Simulation summary

rev-vdW-DF2 predicts that RuPt (Pm-3m) has a computed band gap of 0.0 eV.

LDA (VWN) predicts that SrY2F8 (C2/m) (-0.5% strain applied along the [001] axis) has a computed band gap of 6.9 eV.

DFT-HSE06 gives AlB2P2As (I-4m2) (under biaxial strain of -1% in the (001) plane) a computed band gap of 1.2 eV.

HSEsol gives Ta2PtCu3 (R-3m) a computed band gap of 0.0 eV.

HSE06+D3 predicts that Sn2SiS2Se4 (P3m1) (at 3 GPa) has a computed band gap of 0.9 eV.

HSE03 predicts that Ni2Ga2Sn (P-3m1) (under biaxial strain of -1.5% in the (0001) plane) has a computed band gap of 0.0 eV.

DFT-r2SCAN gives Cr2GaC (R3m) a computed band gap of 0.0 eV. In the lab, Cr2GaC (Cr2AlC type, P63/mmc) shows a band gap of 0 eV (a metal, no gap).

M08-HX gives SrCu2SiS3Se (P1) a computed band gap of 4.9 eV.

TASK gives Ag2HgPbS2Se2 (Fmm2) a computed band gap of 0.0 eV.

DFT-HSE06 predicts that AgBiO2 (R-3m) has a computed band gap of 1.8 eV.

BLYP+SOC predicts that Ti3MoSi2 (P4/mmm) has a computed band gap of 0.0 eV.

evGW@r2SCAN gives NaAgF6 (R-3) (+2% uniaxial deformation along [1-100], cell otherwise fixed) a computed band gap of 6.8 eV.

DFT-HSE06 gives fct FePt (+3% uniaxial deformation along [100], cell otherwise fixed) a computed band gap of 0.0 eV.

HSEsol gives CdMg4SSe4 (I-4m2) a computed band gap of 2.9 eV.

HSEsol predicts that Ti2NiAl8 (P4/mmm) has a computed band gap of 0.0 eV.

WC predicts that HgZnCdSe3 (Cc) (remark: doubtful: the gap is so narrow that the bands may be crossed or inverted) has a computed band gap of 0.1 eV.

DFT-HSE06 predicts that Ir4Cd4AlB (C2/m) (fixed Ir4In4AlB cell) has a computed band gap of 0.0 eV.

GLLB-SC predicts that SbSI (C2/m) has a computed band gap of 2.4 eV. When SbSI (phase not stated) is measured, the optical gap is 1.92 eV (optical absorption).

HISS predicts that BaMgCu (P4/nmm) has a computed band gap of 0.0 eV.

HISS gives Nb3CoMo4 (P4/mmm) a computed band gap of 0.0 eV.

PBEsol+SOC predicts that Fe2Co3Sn (P-3m1) has a computed band gap of 0.0 eV.

rMGGAC gives Pb2CdO2I2 (C2/m) a computed band gap of 2.7 eV.

DFT-HSE06 gives GaAl7N4Sb4 (R3m) a computed band gap of 0.0 eV.

HSEsol predicts that CaLaPdZn (Amm2) has a computed band gap of 0.0 eV.

DFT-HSE06 gives Ga3AsSb2 (Pmm2) a computed band gap of 0.6 eV.

DFT-HSE06 predicts that SrGe2Te3 (P-3m1) has a computed band gap of 1.6 eV.

DFT-HSE06 predicts that Ni5GaAs (P4/mmm) has a computed band gap of 0.0 eV.

DFT-HSE06 predicts that K3RbTl4S4 (P3m1) has a computed band gap of 2.2 eV.

DFT-HSE06 predicts that In2Al4P5Bi (P3m1) has a computed band gap of 0.3 eV.

PBEsol+DMFT predicts that B2 CoFe (under biaxial strain of -2% in the (111) plane) has a computed band gap of 0.0 eV. In experiments on unstrained CoFe (phase not stated), the band gap is 0 eV (metallic, no gap).

DFT (LDA) gives BaAgP (P6_3/mmc) (remark: doubtful: the gap is so narrow that the bands may be crossed or inverted) a computed band gap of 0.1 eV.

B3PW91 predicts that beta-Mg2SiO4 has a computed band gap of 6.9 eV. When Mg2SiO4 (forsterite, Pnma) is measured, the band gap is 8.7 eV (300 K, normal-incidence specular reflectance).